DFT results

Compound; System; Theory; Remark; Result
silanol-terminated SiO2 (α-cristobalite, (101) face) with 4.9 single ≡Si–OH sites per nm²; "C atom (in C12H16HfN; bonded to 3 C and Hf; one of 2 alike) of the adsorbed product of the step O-Hf(MeCp)2(OMe)* + NH3 → O-Hf(MeCp)2(NH2)* + MeOH (earlier: Hf(MeCp)2Me(OMe) binds at O-H and loses Me as CH4), at a coverage of 0.61/nm²"; PBEsol ΔSCF on r²SCAN+rVV10 geometries; "its lab check passed, but had no case like this; the product may have lower forms"; EB(C 1s) (adsorbate-free surface E_vac = 0, calibrated to one experimental line) 290.55 eV
β-Si3N4(0001) with 6.0 NH2 and 6.0 NH per nm²; "C atom (in C5HF6O2, which has no bond to the surface; bonded to 3 F and C; one of 2 alike) of reacted hexafluoroacetylacetone (enol) (split into C5HF6O2 (with no bond to the surface) and H (on N)), coverage 0.67 per nm²"; PBEsol ΔSCF on r²SCAN+rVV10 geometries; "its lab check passed, but had no case like this; other products may be lower"; EB(C 1s) (adsorbate-free surface E_vac = 0, calibrated to one experimental line) 295.77 eV
pristine am-InGaZnO4 surface; "C atom (bonded to 3 H and Si; one of 2 alike) of intact adsorbed SiMe2(NMe2)2, at a coverage of 0.86/nm²"; r²SCAN ΔSCF on r²SCAN+rVV10 geometries; "its lab check passed, but had no case like this; one small patch, and a learned potential made the glass"; EB(C 1s) (adsorbate-free surface E_vac = 0, calibrated to one experimental line) 290.75 eV
bare Si(100), with buckled dimers (p(2×2)); C atom (bonded to 2 O and C, and to Si of the surface) of intact adsorbed acetic acid, coverage 0.85 per nm²; r²SCAN ΔSCF on r²SCAN+rVV10 geometries; -; EB(C 1s) (adsorbate-free surface E_vac = 0, calibrated to one experimental line) 291.69 eV
gaseous dimethyl sulfide (Me2S); "C atom (bonded to 3 H and S; one of 2 alike), free gas-phase molecule"; HSE06 ΔSCF on r²SCAN+rVV10 geometries; -; "C 1s binding energy (referenced to the vacuum level, calibrated to one measured line) 291.23 eV; C 1s CLS relative to C coordinated to 4 H in an isolated CH4 molecule 0.39 eV"
Ir(111) with a quarter monolayer of O adsorbed at fcc hollows in a (2×2) pattern; C atom (bonded to O and S, and to Ir of the surface) of intact adsorbed COS, at a coverage of 0.98/nm²; r²SCAN ΔSCF on r²SCAN+rVV10 geometries; "its lab check passed, but had no case like this; at best metastable, as a reacted form is lower"; C 1s BE (vs. EF, one-point calibration to experiment) 285.57 eV
clean c-TaN(100) with a distorted structure; "C atom (bonded to 3 H and N; one of 6 alike) of intact adsorbed HfCp(NMe2)3, at a coverage of 0.65/nm²"; PBEsol ΔSCF on r²SCAN+rVV10 geometries; "its lab check passed, but had no case like this; the thin slab distorts; the surface is metastable, as it has a lower form; the slab is probably too thin, so it may be 0.4 eV off; a bond of the surface opens"; C 1s BE (vs. EF, one-point calibration to experiment) 285.98 eV
clean monoclinic ZrO2(-111) slab; C atom (bonded to 3 H and C) of intact adsorbed EtOH, at a coverage of 0.75/nm²; HSE06 ΔSCF on r²SCAN+rVV10 geometries; its lab check passed, but had no case like this; EB(C 1s) (adsorbate-free surface E_vac = 0, calibrated to one experimental line) 290.42 eV
gaseous tetrakis(dimethylamido)titanium (Ti(NMe2)4); "C atom (bonded to 3 H and N; one of 8 alike), isolated molecule"; HSE06 ΔSCF on r²SCAN+rVV10 geometries; -; "C 1s binding energy (referenced to the vacuum level, calibrated to one measured line) 290.80 eV; C 1s CLS relative to C coordinated to 4 H in an isolated CH4 molecule -0.04 eV"
bare W(110) slab; "C atom (in C2H5S; bonded to 3 H and C) of the adsorbed product of the step EtSH → SEt* + H* (EtSH dissociates at a bond to H), at a coverage of 0.88/nm²"; PBEsol ΔSCF on r²SCAN+rVV10 geometries; "its lab check passed, but had no case like this; the product may have lower forms"; C 1s BE (vs. EF, one-point calibration to experiment) 285.02 eV
hydroxyl-covered anatase TiO2(001) with a terminal OH density of 4.7 × 10¹⁴ cm⁻²; "C atom (in C6H19N2Si, which has no bond to the surface; bonded to 3 H and Si; C-Si 1.85 Å) of reacted SiMe2(NMe2)2 (turned into C6H19N2Si (with H from the slab, with no bond to the surface)), at a coverage of 0.78/nm²"; PBEsol ΔSCF on r²SCAN+rVV10 geometries; "its lab check passed, but had no case like this; the real surface's full reconstruction is left out; other products may be lower"; EB(C 1s) (adsorbate-free surface E_vac = 0, calibrated to one experimental line) 290.46 eV
bare TiN(100); "C atom (bonded to 3 H and N; one of 6 alike) of intact adsorbed HfCp(NMe2)3, coverage 0.86 per nm²"; PBEsol ΔSCF on r²SCAN+rVV10 geometries; "its lab check passed, but had no case like this; the hole is probably overscreened in this small cell"; C 1s BE (vs. EF, one-point calibration to experiment) 286.15 eV
surface-hydroxylated m-HfO2(-111) (2.3 OH_t and 2.3 OH_br per nm²); "C atom (in C6H16HfN2; bonded to 3 H and N; C-N 1.45 Å) of the adsorbed product of the step O-H* + O-Hf(NEtMe)3* → (O)2Hf(NEtMe)2* + HNEtMe (earlier: Hf(NEtMe)4 binds at O-H and loses NEtMe as HNEtMe), at a coverage of 0.76/nm²"; HSE06 ΔSCF on r²SCAN+rVV10 geometries; "its lab check passed, but had no case like this; the product may have lower forms"; EB(C 1s) (adsorbate-free surface E_vac = 0, calibrated to one experimental line) 290.63 eV
gaseous bis(ethylcyclopentadienyl)magnesium (Mg(EtCp)2); "C atom (bonded to 3 C and Mg; one of 2 alike), isolated molecule"; HSE06 ΔSCF on r²SCAN+rVV10 geometries; its lab check passed, but lacked some of these elements; "C 1s binding energy (referenced to the vacuum level, calibrated to one measured line) 289.86 eV; C 1s CLS relative to C coordinated to 4 H in an isolated CH4 molecule -0.98 eV"
bare Ru(0001) slab; "C atom (in C10H10ClHf; bonded to H, 2 C and Hf, and to Ru of the surface; one of 2 alike) of reacted HfCp2Cl2 (split into C10H10ClHf (on Ru) and Cl (on Ru)), at a coverage of 0.99/nm²"; RPBE ΔSCF on r²SCAN+rVV10 geometries; "its lab check passed, but had no case like this; other products may be lower"; C 1s BE (vs. EF, one-point calibration to experiment) 284.58 eV
gaseous triethylgallium (GaEt3); "C atom (bonded to 2 H, C and Ga; one of 3 alike), free gas-phase molecule"; HSE06 ΔSCF on r²SCAN+rVV10 geometries; its lab check passed, but lacked some of these elements; "C 1s binding energy (referenced to the vacuum level, calibrated to one measured line) 289.51 eV; C 1s CLS relative to C coordinated to 4 H in an isolated CH4 molecule -1.33 eV"
bare NiSi(010), in the setting Pnma, whose b is the shortest axis; C atom (bonded to 3 H and O) of intact adsorbed MeOH, coverage 0.89 per nm²; PBEsol ΔSCF on r²SCAN+rVV10 geometries; "its lab check passed, but had no case like this; the thin slab distorts; the surface is metastable, as it has a lower form"; C 1s BE (vs. EF, one-point calibration to experiment) 286.87 eV
clean (100) surface of germanium with p(2×2) ordering of buckled dimers; "C atom (in C9H24HfN3; bonded to 2 H, N and C; one of 3 alike) of the adsorbed product of the step Hf(NEtMe)4 → Hf(NEtMe)3* + NEtMe*, at a coverage of 0.78/nm²"; HSE06 ΔSCF on r²SCAN+rVV10 geometries; "its lab check passed, but had no case like this; the product may have lower forms"; EB(C 1s) (adsorbate-free surface E_vac = 0, calibrated to one experimental line) 290.79 eV
gaseous N,N'-diisopropylacetamidine (HiPr-amd); "C atom (bonded to 3 H and C; C-C 1.53 Å; one of 2 alike), isolated molecule"; RPBE ΔSCF on r²SCAN+rVV10 geometries; -; "C 1s binding energy (referenced to the vacuum level, calibrated to one measured line) 290.06 eV; C 1s CLS relative to C coordinated to 4 H in an isolated CH4 molecule -0.78 eV"
gaseous dimethyl ether (Me2O); "C atom (bonded to 3 H and O; one of 2 alike), free gas-phase molecule"; HSE06 ΔSCF on r²SCAN+rVV10 geometries; -; "C 1s binding energy (referenced to the vacuum level, calibrated to one measured line) 292.26 eV; C 1s CLS relative to C coordinated to 4 H in an isolated CH4 molecule 1.42 eV"
gaseous bis(1-dimethylamino-2-methyl-2-propoxo)nickel (Ni(dmamp)2); "C atom (bonded to 2 H, N and C; one of 2 alike), free gas-phase molecule"; PBEsol ΔSCF on r²SCAN+rVV10 geometries; its lab check passed, but lacked some of these elements; "C 1s binding energy (referenced to the vacuum level, calibrated to one measured line) 290.77 eV; C 1s CLS relative to C coordinated to 4 H in an isolated CH4 molecule -0.07 eV"
clean MgO(100); "C atom (bonded to 3 H and N; one of 2 alike) of intact adsorbed SiMe3(NMe2), at a coverage of 0.71/nm²"; HSE06 ΔSCF on r²SCAN+rVV10 geometries; its lab check passed, but had no case like this; EB(C 1s) (adsorbate-free surface E_vac = 0, calibrated to one experimental line) 290.60 eV
amorphous Al2O3 with 7.2 OH per nm²; C atom (bonded to 2 O and C) of intact adsorbed EtCOOH, coverage 0.90 per nm²; HSE06 ΔSCF on r²SCAN+rVV10 geometries; "one small patch, and a learned potential made the glass; the surface is metastable, as it has a lower form; less sure, as electrons probably drifted into a level that the hole pulls down"; EB(C 1s) (adsorbate-free surface E_vac = 0, calibrated to one experimental line) 295.24 eV
bare w-ZnO(10-10); "C atom (in C3H9Si; bonded to 3 H and Si; one of 3 alike) of the adsorbed product of the step SiMe3(NMe2) → SiMe3* + NMe2*, at a coverage of 0.75/nm²"; PBEsol ΔSCF on r²SCAN+rVV10 geometries; "its lab check passed, but had no case like this; the product may have lower forms"; EB(C 1s) (adsorbate-free surface E_vac = 0, calibrated to one experimental line) 289.43 eV
gaseous tetraethoxozirconium (Zr(OEt)4); "C atom (bonded to 3 H and C; one of 4 alike), free gas-phase molecule"; RPBE ΔSCF on r²SCAN+rVV10 geometries; its lab check passed, but lacked some of these elements; "C 1s binding energy (referenced to the vacuum level, calibrated to one measured line) 290.27 eV; C 1s CLS relative to C coordinated to 4 H in an isolated CH4 molecule -0.57 eV"
bare Mo(110) slab; "C atom (in C6H5S; bonded to H and 2 C, and to Mo of the surface; C-C 1.43 to 1.44 Å, C-surface Mo 2.55 Å; one of 2 alike) of reacted PhSH (split into C6H5S (on Mo) and H (on Mo)), at a coverage of 0.89/nm²"; PBEsol ΔSCF on r²SCAN+rVV10 geometries; "its lab check passed, but had no case like this; other products may be lower"; C 1s BE (vs. EF, one-point calibration to experiment) 284.75 eV
gaseous (cyclopentadienyl)tris(dimethylamido)titanium (TiCp(NMe2)3); "C atom (bonded to H, 2 C and Ti; one of 5 alike), free gas-phase molecule"; PBEsol ΔSCF on r²SCAN+rVV10 geometries; -; "C 1s binding energy (referenced to the vacuum level, calibrated to one measured line) 289.80 eV; C 1s CLS relative to C coordinated to 4 H in an isolated CH4 molecule -1.04 eV"
gaseous trifluoroacetylacetone (enol) (Htfac); "C atom (bonded to O and 2 C; C-O 1.31 Å, C-C 1.38 to 1.48 Å), free gas-phase molecule"; RPBE ΔSCF on r²SCAN+rVV10 geometries; -; "C 1s binding energy (referenced to the vacuum level, calibrated to one measured line) 293.38 eV; C 1s CLS relative to C coordinated to 4 H in an isolated CH4 molecule 2.54 eV"
bare C54-TiSi2(001); "C atom (bonded to 2 H, C and Ga; one of 2 alike) of intact adsorbed GaEt3, coverage 0.64 per nm²"; RPBE ΔSCF on r²SCAN+rVV10 geometries; "its lab check passed, but had no case like this; the thin slab distorts; the surface is metastable, as it has a lower form; at best metastable, as a reacted form is lower"; C 1s BE (vs. EF, one-point calibration to experiment) 283.83 eV
gaseous 1-isopropylcyclopentadiene (iPrCpH); C atom (bonded to H and 3 C), free gas-phase molecule; RPBE ΔSCF on r²SCAN+rVV10 geometries; -; "C 1s binding energy (referenced to the vacuum level, calibrated to one measured line) 290.62 eV; C 1s CLS relative to C coordinated to 4 H in an isolated CH4 molecule -0.22 eV"
bare bixbyite In2O3(111); "C atom (in C2H6N; bonded to 3 H and N; one of 2 alike) of the adsorbed product of the step SiMe3(NMe2) → SiMe3* + NMe2*, coverage 0.56 per nm²"; HSE06 ΔSCF on r²SCAN+rVV10 geometries; "its lab check passed, but had no case like this; the product may have lower forms"; EB(C 1s) (adsorbate-free surface E_vac = 0, calibrated to one experimental line) 290.39 eV